First-principles data

[r²SCAN] InPd2Hf in P4/mmm, No. 123, (110) surface plane, 9.5 Å slab: work function = 4.24 eV
[r2SCAN-L] Ga2Al2BaO7 in P6_3/m, No. 176: calculated band gap = 4.25 eV
[GGA-PBEsol] Mn2PbCl6 in P-31m, No. 162: elastic constant C44 = 17.99 GPa, largest spin moment on one atom = 4.423 μB, Poisson's ratio (Hill average) = 0.343, longitudinal speed of sound in a polycrystal = 3.816 km/s, transverse speed of sound in a polycrystal = 1.863 km/s, elastic Debye temperature = 213.9 K
[PBEsol+DMFT] Nb3VMo2Si2 in Pmm2: largest lasting moment of a d shell in the paramagnet = 0.223 μB, largest instantaneous moment of a d shell = 1.866 μB, mass enhancement of the quasiparticles = 1.148
[TM] NbRuRhAl, (110) film, about 8 Å thick, with Cu for the outermost Al: work function = 4.58 eV
[r2SCAN+rVV10] SnWS2Te2 in Cm, No. 8, 2D sheet, 1 layer thick: density of states within about 0.2 eV of the Fermi level = 0.368 states/eV per atom
[r²SCAN] ordered Sc0.2Al0.8N in Cm, No. 8, neutral Al vacancy (site 1 of 4), supercell size: 50 atoms: net spin moment of the cell = 3 μB, largest spin moment on one atom = 0.623 μB
[r²SCAN] IrBa2O4 in I4/mmm, No. 139, Sn incorporated on the Ir sublattice, 1-in-5 replacement: substitution energy = -3.36 eV
[HSE06+D3(BJ)] NiFeTe in P-3m1, No. 164, 2D sheet, 1 layer thick: calculated band gap = 0.00 eV
[SCAN] Al2GaLaO6 in P-1, No. 2 (remark: doubtful: it includes the strain energy of another functional's geometry): energy of mixing from LaAlO3 and GaAlO3 in the P21/m structure = 12.34 meV/atom
[PET-OMAD-S (machine-learned potential)] Mg2ScPd2 in P-3m1, (11-20) surface, 9.0 Å film: surface energy = 1.09 J/m2
[r²SCAN] Eu2PBr in R-3m, No. 166, (11-20) surface plane, 4.2 Å slab: net magnetic moment = 3.50 μB/atom
[r²SCAN] MgCu2Se2 in R-3m, (11-20) surface, 7.8 Å film: surface energy = 0.48 J/m2
[MS-PBEl] MgCd5Te6 in P2, neutral Mg interstitial, 24-atom cell, from the pure elements (remark: doubtful: it includes the strain energy of another functional's geometry): formation energy = 1.70 eV
[HSE06+D3(BJ)] Hg5CdS6 in P1, No. 1: calculated widest gap near the Fermi level = 2.087 eV, calculated gap between filled and empty levels = 2.087 eV
[HSE] Al2AgY in C2/m, No. 12, neutral Al vacancy, 36-atom cell, μ_i = μ_i(pure element) (remark: doubtful: it includes the strain energy of another functional's geometry): formation energy = 1.79 eV